Calculated properties

orthorhombic TlNa$_2$ (space group C222$_1$, no. 20), r2SCAN structure, axes a < c < b; DFT-PBEsol; ρ₀λ product along a (constant mean free path approximation): 106 ×10⁻¹⁶ Ω m²; ρλ along the b axis at constant λ: 120 ×10⁻¹⁶ Ω m²; product of bulk resistivity and electron mean free path for current along c, with constant mean free path: 115 ×10⁻¹⁶ Ω m²; ρ·λ (constant-MFP model, with ρ taken as 3/Tr σ): 113 ×10⁻¹⁶ Ω m²
monoclinic ordered Hf$_{0.5}$Zr$_{0.5}$O$_2$ (space group Pc, no. 7), $\mathrm{Sc_{Hf}}$–$\mathrm{H_{i}}$ center, polar orthorhombic phase, Hf and Zr in alternate (001) planes, charge -2, C1 symmetry, atom: the defect's H, with 1 Zr, 1 Hf and 5 O as neighbours; DFT-r2SCAN; maximum eigenvalue of the atom's 3×3 on-site Hessian block (all other atoms frozen): 8.69 eV/Å²; on-site IFC (intermediate axis, other atoms fixed): 6.37 eV/Å²; minimum principal value of the onsite force-constant tensor Φ$_{ii}$ (all other atoms clamped): 4.06 eV/Å²; E$_{ZP}$(H) − E$_{ZP}$(D) in the harmonic approximation: 70 meV
an O vacancy near the interface of Si4O5N2 on Si(001), 1.9 Å into the amorphous Si4O5N2 from interface 1, total charge 0, reaction: among the atoms of Si-Si + H2O, a step that breaks Si-Si and O-H and forms Si-H and Si-H; RPBE (remark: one path at one site in one model; not checked against measurements); reaction energy (negative = exothermic): 0.16 eV
tantalum–tungsten neutral-atom pair in isolation, lowest electronic state found, spin-unrestricted; scalar-relativistic r2SCAN; expectation value of S² at a separation of 0.45 Å: 1.77; expectation value of S² at a separation of 0.5 Å: 1.76; expectation value of S² at a separation of 0.6 Å: 0.75; expectation value of S² at a separation of 0.7 Å: 0.75; expectation value of S² at a separation of 0.8 Å: 0.76; expectation value of S² at a separation of 0.9 Å: 0.75